Calculated properties

Crystal; Symmetry; Method; Remark; Result
CaAl5; P6/mmm; DFT (r2SCAN); -; "interband part of Im ε(ω) at a photon energy of 3 eV 12; interband part of Im ε(ω) at a photon energy of 5 eV 3.4"
BaCaB2O5; P21/c; DFT (r2SCAN); -; "band gap pressure coefficient 110 meV/GPa; theoretical change in band gap per unit volumetric strain -7.40 eV; theoretical rate of change of the minimum vertical gap with the natural logarithm of volume -7.40 eV; hydrostatic bulk modulus 67.0 GPa"
Rb2Li2PaS4; C2/m; r²SCAN+rVV10; -; "magnitude of the Li quadrupole coupling constant 0.047 MHz; highest ν_NQR(Li) 0.026 MHz"
Ba2Pd6SiP; R-3m; DFT (r2SCAN); -; "per-atom electron population of the occupied P(3p) states 3.9; occupied P 3p band centre relative to E_F -4.29 eV"
Ba2Au3Ge (barium gold germanide); Pmm2; DFT (r2SCAN); -; "per-atom electron population of the occupied Ba(5p) states 6.0; occupied Ba 5p band centre relative to E_F -13.79 eV; per-atom electron population of the occupied Au(5d) states 9.8; occupied Au 5d band centre relative to E_F -4.52 eV; per-atom electron population of the occupied Ge(4s) states 1.7; occupied Ge 4s band centre relative to E_F -8.25 eV"
Rb2TlCd2Br7 (rubidium thallium cadmium bromide); I4/mmm; r²SCAN+rVV10; -; "in-plane (ab) electron effective mass 0.29 m_e; electron effective mass along the c axis 1.7 m_e"
Rb2TlAg2Br7; I4/mmm; r²SCAN+rVV10; -; "hyperbolic bandwidth 0.47 eV; mean imaginary dielectric constant ε₂ due to interband transitions at wavelengths of 800 to 2500 nm 5.6"
intermetallic CoIr2; C2/m; DFT (r2SCAN); -; "log-log slope of magnetic moment versus volume 1.02; hydrostatic bulk modulus 304 GPa"
C9H9N3O2; P-1; r²SCAN+rVV10; -; ΔE(VB1–VB2) 0.19 eV
ordered LaPd2Sn1.5Ge0.5; P-4m2; DFT (r2SCAN); -; density 8.53 g/cm³
Ba4Nd2Cu2O9 (barium neodymium copper oxide); P-4n2; r²SCAN+U; 4f levels left out; "E above hull 0.0 meV/atom; density 6.63 g/cm³; μ_net without 4f moments 0.00 μB per formula unit"
Ag2ZrTe3 (silver zirconium telluride); C2/m; r²SCAN+rVV10; -; stiffness matrix element C46 0.7 GPa
ScPaV2O8; I-4; DFT (r2SCAN); -; "per-atom electron population of the occupied V(3d) states 3.0; mean energy of the filled vanadium 3d states measured from the valence band edge -4.45 eV; per-atom electron population of the occupied O(2p) states 4.8; mean energy of the filled oxygen 2p states measured from the valence band edge -4.82 eV"
Sc6Sb3As2Se; C2/m; DFT (r2SCAN); -; DOS at E_F 0.23 per eV per atom
CaMg2OsH8 (calcium magnesium osmium hydride); P-3m1; DFT (r2SCAN); -; "magnitude of the Mg quadrupole coupling constant 2.89 MHz; highest ν_NQR(Mg) 0.866 MHz"
intermetallic Ca2MgAl2; Immm; DFT (r2SCAN); -; DOS at E_F 0.51 per eV per atom